r²SCAN+rVV10 run on (2×2)-O/Ru(0001), 0.25 ML in hcp hollow sites, band of the symmetric C-H stretch of CH3 bonded to In (2 modes per cell) at the reacting site after the step InMe3 → InMe2* + Me*, 1.0 nm² cell (remark: the product may have lower forms) finished: mean length of the stretching bonds = 1.092 Å, Cartesian force constant between the bond's two atoms (along the bond) = 30.8 eV/Å²
r²SCAN on r²SCAN+rVV10 geometries run on dimerized Si(100) (2×1) with a monolayer of H, one on each dimer atom, surface Si atom (bonded to H and 2 Si, and to O of the adsorbate; 0.1 Å above the adsorbate-free surface's top heavy atom) beside reacted MoOCl4 (split into Cl4Mo (on H) and O (on Si)), coverage 0.85 per nm² (remark: other products may be lower) finished: Bader charge of Si (ground state) = 1.43 e, Bader charge of Si (with the core hole, counting its charge) = 0.46 e
transition-state theory with Eckart tunneling on PW6B95-D3(BJ)//ωB97X-D3(BJ) run on the gas-phase protolysis Ta(OH)Br4 + H2O → Ta(OH)2Br3 + HBr (remark: the same calculation in ωB97M-V missed its lab check on rates) finished: log10 of the rate constant in cm³ molecule⁻¹ s⁻¹ (100 °C, high-pressure limit) = -15.0, log10 of the rate constant in cm³ molecule⁻¹ s⁻¹ (200 °C, high-pressure limit) = -14.7, log10 of the rate constant in cm³ molecule⁻¹ s⁻¹ (300 °C, high-pressure limit) = -14.5, log10 of the rate constant in cm³ molecule⁻¹ s⁻¹ (400 °C, high-pressure limit) = -14.3
r²SCAN+rVV10 run on Mg-Si co-doped h-BN-like AlN (8.33% Mg, 8.33% Si of cation sites), constrained to be planar, clamped to the wurtzite phase's (0001) plane at +1% biaxial strain, one quasi-random Al40Mg4Si4N48 cell finished: effective coordination number of N = 3.7, mean bond length of N = 1.845 Å
HSE06-D3(BJ)//r²SCAN+rVV10 run on α-cristobalite SiO₂(101) slab with 4.9 single Si–OH groups per square nanometer of surface, reaction O-SiHCl2* + O → O-SiCl2* + OH (hydrogen abstraction by a radical; following O-H* + SiHCl3 → O-SiHCl2* + HCl; the grafted Si is bonded to one O of the surface), 1.63 nm² cell (remark: not checked against measurements) finished: reaction energy (from the separated reactants to the separated products, at the best site found) = -0.55 eV
PBEsol run on Hf at the coincidence-lattice interface between Cu(111) and Si-terminated 3C-SiC(111), one solute atom per 0.72 nm², matched at 13:9 surface cells, rotated by 13.9°, SiC strained by -1.4% and -1.4% (remark: the same calculation in r2SCAN missed its lab check; an idealized interface, with no sites tried inside the SiC; the conductor would break within itself first; includes a transfer of charge that parted faces wouldn't have) finished: Rice-Wang change in the work of separation per solute atom (negative if embrittling) (solute on the SiC fracture surface) = 0.68 eV
r²SCAN molecular dynamics run on bare Cu(111) surface, one impact of a neutral 50 eV Ar atom, incident at 75° from the normal, on a line that passes 1.68 Å from Cu at the top and 0.98 Å from Cu at the top, slab at 0 K, depths below the host's highest atom, negative above it (remark: one trajectory, not a mean) finished: kinetic energy of the projectile (at 145.8 fs) = 47.75 eV
CCSD(T)//ωB97X-D3(BJ) run on gas-phase ion-pair formation e⁻ + InBr3(NHMe2) → InBr3⁻ + HNMe2⁺ + e⁻ (remark: not checked against measurements) finished: thermochemical threshold energy at 0 K = 7.36 eV
ωB97X-D3(BJ) run on gaseous Hf(NMe2)3(OAc)⁺, doublet, cation of: (acetato)tris(dimethylamido)hafnium finished: smallest N-Hf-O angle = 83 degrees, largest N-Hf-O angle = 143 degrees, O-Hf-O angle = 60 degrees
r²SCAN ΔSCF on r²SCAN+rVV10 geometries run on bare monoclinic HfO2(-111), surface O atom (bonded to 2 Hf, and to Hf of the adsorbate; 0.1 Å above the adsorbate-free surface's top heavy atom) beside intact adsorbed HfI4, coverage 0.76 per nm² (remark: its lab check passed, but had no case like this) finished: core-level O 1s binding energy (from the vacuum level of the adsorbate-free surface, calibrated to one measured line) = 535.56 eV, core-level O 1s binding-energy shift (relative to the substrate's own line) = 0.08 eV, initial-state part of the O 1s shift (relative to the substrate's own line) = 0.17 eV, final-state (screening) part of the O 1s shift (relative to the substrate's own line) = -0.09 eV
r²SCAN on HSE06 geometries run on MgO in Fm-3m, Re on Mg's site, charge +1, spin 1, about D4h symmetry, nucleus: Mg with 6 O at 2.06 to 2.15 Å, 3.02 Å from the atom with the most spin, mean of 8 alike (remark: the isotropic part lacks core polarization) finished: isotropic ²⁵Mg hyperfine coupling a = -0.51 MHz, axial ²⁵Mg hyperfine coupling b (A∥ = a + 2b) = -0.14 MHz
RPBE//r²SCAN+rVV10 run on hexagonal La₂O₃(0001) with 11.6 HF nm⁻² adsorbed on the initially clean surface, 1.20 nm² cell (remark: a rebuilt layer, which a real surface needn't reach) finished: shift of the vacuum level from the unmodified surface (against the potential deep in the slab) = -0.26 eV
ωB97M-V//ωB97X-D3(BJ) run on homogeneous gas reaction in which SiF₄ and SiCl(CH₃)₃ swap ligands to yield SiClF₃ and SiF(CH₃)₃ (remark: not checked against measurements) finished: reaction enthalpy at 298 K = 13.9 kJ/mol, Gibbs energy of reaction at 100 °C and 1 bar = 8.8 kJ/mol, Gibbs energy of reaction at 200 °C and 1 bar = 7.5 kJ/mol, Gibbs energy of reaction at 300 °C and 1 bar = 6.1 kJ/mol, Gibbs energy of reaction at 400 °C and 1 bar = 4.7 kJ/mol
DD-PBE0 on HSE06 geometries run on β-Si3N4 in P63/m, Rh on Si's site, charge -1, spin 1, about C1 symmetry finished: net spin on all the N atoms = 0.63 electrons, net spin on all the Rh atoms = 1.27 electrons, net spin on all the Si atoms = 0.10 electrons
RPBE ΔSCF on r²SCAN+rVV10 geometries run on clean (100) facet of the cubic polymorph of TaN (distorted structure), surface Ta atom (bonded to 5 N, and to N of the adsorbate; 0.5 Å below the adsorbate-free surface's top heavy atom; one of 3 alike) beside intact adsorbed Hf(NMe2)4, coverage 0.65 per nm² (remark: its lab check passed, but had no case like this; the thin slab distorts; the surface is metastable, as it has a lower form; the slab is probably too thin, so it may be 0.4 eV off) finished: core-level Ta 4f7/2 binding-energy shift (relative to the substrate's own line) = -0.14 eV
r²SCAN with HSE06 band edges run on ordered Hf₀.₅Zr₀.₅O₂ in #65, Pd dopant on a Hf site, with the pure elements as reservoirs (remark: not checked against measurements) finished: formation energy with Fermi level in mid gap = 10.24 eV, most stable charge with Fermi level in mid gap = -2 e
DD-r²SCAN run on α-Al2O3 in R-3c, Ca on Al's site next to a vacancy of Al, in its lowest form at each charge (remark: not checked against measurements) finished: relaxation volume (charge -2, Fermi level at the valence band top) = 16.1 Å³, relaxation volume (charge -2, Fermi level at the conduction band bottom) = 0.0 Å³, slope of the formation energy with tensile biaxial strain in the (001) plane (charge -2, Fermi level at the valence band top) = -479 meV/%, slope of the formation energy with tensile strain under uniaxial stress along [100] (charge -2, Fermi level at the valence band top, minimum over orientations) = -255 meV/%, slope of the formation energy with tensile strain under uniaxial stress along [100] (charge -2, Fermi level at the valence band top, maximum over orientations) = -84 meV/%
a mean-field microkinetic model on rev-vdW-DF2 (worse than guessing on published processes) run on thermal ALD of W on W(110) using WOCl₄ and Zn(C₂H₅)₂, doses: 10 Pa for 2 s then 100 Pa for 10 s, with 5 s purges (remark: this model missed its lab check; no growth of W, with solid C favoured; that may be false, as this functional puts deposition too far uphill) finished: net W growth per cycle (100 °C) = 0.00 atoms/nm², net W growth per cycle (200 °C) = 0.00 atoms/nm², net W growth per cycle (300 °C) = 0.00 atoms/nm², net W growth per cycle (400 °C) = 0.00 atoms/nm²
HSE06 on r²SCAN+rVV10 geometries run on vertically stacked bilayer of SnSSe over PtSe₂ (SnSSe ordered S-Sn-Se from below) in AbC AbC stacking, sites lettered from the bottom, anions in capitals, strained to a common lattice (remark: not checked against measurements) finished: valence band maximum relative to the vacuum above (at 0.33 of the way from Γ to K) = -5.753 eV, share of the valence band maximum on layer 1 from the bottom = 89 %, share of the valence band maximum on layer 2 from the bottom = 11 %, conduction band minimum relative to the vacuum above (at M) = -4.824 eV, share of the conduction band minimum on layer 1 from the bottom = 5 %, share of the conduction band minimum on layer 2 from the bottom = 95 %
HSE06 on r²SCAN geometries run on amorphous Ga-Zn-O with Ga:Zn = 1:5, H atom (neighbours Zn at 1.68 Å (which has 3 O), Zn at 1.74 Å (3 O); nearest O at 2.58 and 2.63 Å) at an O vacancy with one H 2.1 Å away (charge -1; as H on metal; the missing O was bonded to 1 Ga and 2 Zn; the metals nearest to the vacant site are Ga at 1.4 Å, Zn at 1.7 Å, Zn at 1.7 Å, Zn at 2.9 Å and Ga at 3.2 Å) (remark: such values missed their lab check, which had only other elements; a learned potential made the glass; metals trap two of the electrons, and in HSE06 such forms are almost never as stable as charge +1) finished: quadrupole coupling C_Q of ²H = 0.055 MHz, field-gradient asymmetry η = 0.45
DD-PBE0 on HSE06 geometries run on HfSiO4 in I41/amd, Sc on Hf's site, charge +1, spin 1, about C1 symmetry, nucleus: Hf with 8 O at 2.06 to 2.28 Å, 4.07 Å from the atom with the most spin (remark: a lower, rearranged state exists; the isotropic part lacks core polarization) finished: isotropic ¹⁷⁷Hf hyperfine coupling a = -9.09 MHz, axial ¹⁷⁷Hf hyperfine coupling b (A∥ = a + 2b) = -0.34 MHz
LAK on r²SCAN geometries run on amorphous phase of In-Ga-Zn-O with 5:1:6 cation stoichiometry, In atom (bonded to 6 O; to 5 O without the defect; 3.66 Å from the defect) at an O vacancy (charge 0; the missing O was bonded to 4 Zn; nearest metals Zn at 1.5 Å, Zn at 1.6 Å, Zn at 1.7 Å, Zn at 2.9 Å and Zn at 3.2 Å) (remark: such values missed their lab check, which had only other elements; a learned potential made the glass) finished: quadrupole coupling C_Q of ¹¹⁵In = 282 MHz
r²SCAN ΔSCF on r²SCAN+rVV10 geometries run on bare CoSi2(111), ending in a Si-Co-Si trilayer, C atom (in C8H24N4Ta; bonded to 3 H and N; one of 8 alike) of reacted Ta(NMe2)5 (split into C8H24N4Ta (on Co and Si) and C2H6N (on Si)), coverage 0.91 per nm² (remark: not checked against measurements; other products may be lower) finished: core-level C 1s binding-energy shift (relative to C bonded to 3 H and N in gaseous Ta(NMe2)5, after adding the adsorbate-free surface's work function) = -0.03 eV, initial-state part of the C 1s shift (relative to C bonded to 3 H and N in gaseous Ta(NMe2)5, after adding the adsorbate-free surface's work function) = 1.94 eV
r2SCAN run on Al in #225, Mo diffusion by exchange with a vacancy, on Al's site, paired with a vacancy of Al (remark: this method missed its lab check on differences between solutes) finished: activation energy of diffusion with equilibrium vacancies = 3.18 eV, activation energy of diffusion at a fixed vacancy concentration = 2.45 eV